Boltzmann transport with scattering in proportion to the density of states (r2SCAN's bands fitted to HSE06's, with spin-orbit coupling) gives MgS<sub>2</sub> [Pa-3] (temperature: 600, bands: hse06, doping: 21) a Seebeck coefficient at 600 K and an electron concentration of 10²¹ cm⁻³ with a scattering rate proportional to the density of states of -94 μV/K and a thermopower at 600 K for hole doping of 10²¹ cm⁻³ in the DOS scattering model of 111 μV/K. Boltzmann transport with scattering in proportion to the density of states (r2SCAN's bands fitted to HSE06's, with spin-orbit coupling) predicts that PtO<sub>2</sub> (platinum(IV) oxide) [Cmce] (temperature: 600, bands: hse06, doping: 21) has a Seebeck coefficient at 600 K and an electron concentration of 10²¹ cm⁻³ with a scattering rate proportional to the density of states of -111 μV/K and a thermopower at 600 K for hole doping of 10²¹ cm⁻³ in the DOS scattering model of 289 μV/K.